Ga2PSb (100) in Pmn21, orthorhombic (8.3 Å thick film) was studied in GGA-PBE, where its electron affinity equals 3.83 eV.

The (110) surface of Heusler Co2MnGa in Fm-3m (4.0 Å film) was studied in GGA-PBEsol, where its magnetic moment equals 1.27 μB/atom.

The (11-20) surface of wurtzite AlN in P63mc (9.3 Å film) was studied in MACE-MPA-0 (machine-learned potential), where its surface energy equals 2.12 J/m2.

A two-dimensional crystal of CdSbSe3 in C2/m, monoclinic (2L) was studied in PBE0@PBE (remark: doubtful: the cells may differ in a second way, such as a distortion that only some of them made, so their differences needn't come from the stated change), where its calculated band gap equals 1.50 eV.

A sheet of Bi4Se5Te in C2/m (1 layer) was studied in PBE+D3(BJ), where its mean distance to the nearest neighbour equals 2.913 Å, its height between the outermost atoms equals 7.315 Å, its lattice constant a equals 4.158 Å and its lattice constant b equals 7.196 Å.

A substitutional lead impurity at the tin site in Fe3Sn in Fm-3m, cubic (site fraction 1/8) was studied in GGA-PBEsol, where its density of states within about 0.4 eV of the Fermi level equals 0.890 states/eV per atom, its spin polarisation near the Fermi level equals -37.61 %, its net spin moment of the cell equals 49.62 μB and its largest spin moment on one atom equals 2.566 μB.

Fe2CoPt2Mn3 in C2/m, monoclinic was studied in GGA-PBE, where its volume equals 13.6 Å³/atom.

LaSbO4 (lanthanum orthoantimonate) in Pbcn, orthorhombic was studied in GGA-PBEsol, where its volume equals 15.0 Å³/atom.